Simulation summary

compound & space group & theory & theoretical least direct gap [eV] \\
\hline
Li2Cu2Mg2PH4Br9 & P1 & HSE & 3.62 \\